Computed values

alpha-AlF<sub>3</sub>(11-20), reaction Al* + 3 F* + 2 SiBr4(g) → Al vacancy + AlFBr2(g) + 2 SiFBr3(g) at a top Al atom (originally bonded to 5 F), 1.39 nm² surface cell
functional: ωB97M-V//r2SCAN+rVV10
remark: r2SCAN+rVV10 missed its lab check on which materials etch
overall reaction energy, normalized per atom removed: 3.42 eV